trigonal SrTlNaF$_6$ (P-31c)
functional: r2SCAN shifted to the HSE06 gap
index of refraction at 589 nm for light polarized perpendicular to the c-axis: 1.49
RI at 589 nm (along c): 1.47

Hf2Zn2In (P4/mbm)
functional: r2SCAN meta-GGA
Hf 5d contribution to N(E$_F$) in states per eV per Hf atom: 0.84
Zn 3d contribution to N(E$_F$) in states per eV per Zn atom: 0.017
In 5s contribution to N(E$_F$) in states per eV per In atom: 0.041
In 5p contribution to N(E$_F$) in states per eV per In atom: 0.15

Sc3CoGa3Sn2 (P-62m)
functional: r2SCAN meta-GGA
ε′(633 nm): 12
optical dielectric constant (imaginary part, 633 nm): 22

rhombohedral C$_9$H$_{21}$ClF$_3$N$_3$Si (R3c)
functional: r2SCAN with spin–orbit coupling
spin splitting ΔE$_{VB}$: 0.00 meV
spin-splitting energy ΔE (CB): 0.00 meV